Computed values

crystal; system; method; remark; ΔE‡ relative to the separated reactants [eV]; activation energy from the adsorbed state [eV]; shift of the transition-state energy by the inhibitor, inhibited less uninhibited surface, each at its best site [eV]
bare Ru(0001); "reaction Hf(NEtMe)4 → Hf(NEtMe)3* + NEtMe* (Hf(NEtMe)4 = tetrakis(ethylmethylamido)hafnium) at a full inhibitor layer of acetylacetone (enol) (bound by Hacac → C5H7O2* + ½ H2; 2.5 per nm²), less one molecule per cell,, 1.57 nm² cell"; optB88-vdW//r²SCAN+rVV10; "not checked against measurements; from a constrained structure, not a true saddle"; -0.07; 1.39; 2.24